Q: What does r2SCAN+rVV10 give for 4H hexagonal NdInO3 (stress-free) (remark: not checked against measurements; the 4H hexagonal cell is probably only metastable; the 4H hexagonal cell's phonons weren't tested)?
A: The E − E_perovskite is 617.1 meV per formula unit.

Task: estimate the r2SCAN+rVV10 result for ilmenite-type PrScO3 (stress-free) (remark: not checked against measurements; the ilmenite-type cell's phonons weren't tested).
Answer: E − E_perovskite 728.7 meV per formula unit

Task: estimate the LDA result for the ilmenite polymorph of PbSnO₃ (vanishing stress tensor) (remark: not checked against measurements; the ilmenite-type cell's phonons weren't tested).
Answer: E − E_perovskite -46.9 meV per formula unit

Q: What does LDA give for the ilmenite polymorph of LaYO₃ (vanishing stress tensor) (remark: not checked against measurements; the ilmenite-type cell's phonons weren't tested)?
A: The E − E_perovskite is 213.8 meV per formula unit.